Calculated properties

Task: estimate the r2SCAN result for an O vacancy with added H near the interface of SiO2 on the polar faces of 4H-SiC (0.9 Å into the amorphous SiO2 from interface 1, the Si face, (0001), of 4H-SiC against SiO2) (remark: one site in one model; not checked against measurements).
Answer: binding energy (positive if bound) relative to interstitial H 4.1 Å into the amorphous SiO2 (Fermi level at the VBM of 4H-SiC) 1.09 eV

Task: estimate the HSE06 result for an O vacancy with added H near the interface of amorphous SiO2 on amorphous InGaZnO4 (0.8 Å into the amorphous InGaZnO4 from interface 1) (remark: one site in one model; a lower structure may be missing; the passivant doesn't stay bonded at the defect; binding against interstitial H probably comes from the glass's unlike sites, not an attraction; includes a wider rearrangement of the stack; not checked against measurements).
Answer: binding energy of H relative to interstitial H at 4.1 Å into the amorphous SiO2, positive for bound, EF at the a-InGaZnO4 midgap 1.12 eV